Crystal & System & Theory & Remark & Monolayer formation energy per molecule from the uncoated substrate and the vapor (negative values favorable) [eV] \\
\hline
clean aluminum (111) surface & ordered monolayer of the thiol C11H22S (R-SH → RS* + ½ H2, R = undec-10-enyl), 4.84 × 10¹⁴ molecules/cm², 1 per cell & optB88-vdW on rev-vdW-DF2 geometries & not checked against measurements; a thicker slab binds a little more weakly & -2.35 \\